First-principles data

HfZrTi4N6 (C2)
functional: PET-OMat-S (machine-learned potential)
mean atomic volume: 10.5 A^3/atom

BAlNP (R3m)
functional: r2SCAN
mean atomic volume: 11.5 A^3/atom